formula & system & functional & remark & result \\
\hline
hydroxylated wurtzite ZnO(10-10) with 3.0 terminal OH, 3.0 bridging OH and 3.0 H2O per nm² & reaction O-H* + GaMe3 → O-GaMe2* + CH4 (first ligand exchange), 1.34 nm² supercell & r²SCAN+rVV10 & - & d(H–C) at the TS (bond formed) 1.33 Å; d(Ga–O) at the TS (bond formed) 3.17 Å; R(O-H) in the transition-state geometry, bond broken 1.33 Å; R(Ga-C) in the transition-state geometry, bond broken 2.22 Å; lower limit of the transition-state imaginary frequency 992 cm⁻¹ \\
AlN(0001) otherwise covered with H & reaction N2H4(g) + C2H5* → N2H3* + C2H6(g) (exchange with a surface group; the molecule's H atom bonds to the surface group's C atom, and the rest of the molecule stays on the surface) at a surface Al atom, H on three top atoms in four, a neighbouring Al bears H, 1.00 nm² cell & r²SCAN+rVV10 & the surface rearranged as it relaxed & TS bond length of the new H-C bond 1.50 Å; saddle-point distance R(N···H) of the bond broken in the reaction 1.19 Å; saddle-point distance R(Al···C) of the bond broken in the reaction 2.72 Å; lower limit of the transition-state imaginary vibrational frequency 1188 cm⁻¹ \\
(0001) surface of α-Al2O3, hydroxylated with 5.1 terminal and 5.1 bridging OH per nm² & reaction O-H* + InMe3 → O-InMe2* + CH4 (first ligand exchange), cell area 1.37 nm² & r²SCAN+rVV10 & - & TS bond length of the new H-C bond 1.50 Å; TS bond length of the new In-O bond 2.31 Å; saddle-point distance R(O···H) of the bond broken in the reaction 1.19 Å; saddle-point distance R(In···C) of the bond broken in the reaction 2.37 Å; lower limit of the transition-state imaginary vibrational frequency 1054 cm⁻¹ \\
otherwise clean AlSb(110) & reaction AsH3(g) + CH3* → AsH2* + CH4(g) (exchange with a surface group; the molecule's H atom bonds to the surface group's C atom, and the rest of the molecule stays on the surface) at a surface Al atom, a neighbouring Sb bears H, 1.61 nm² cell & r²SCAN+rVV10 & - & d(H–C) at the TS (bond formed) 1.45 Å; R(As-H) in the transition-state geometry, bond broken 1.83 Å; R(Al-C) in the transition-state geometry, bond broken 2.10 Å; lower limit of the transition-state imaginary frequency 1127 cm⁻¹ \\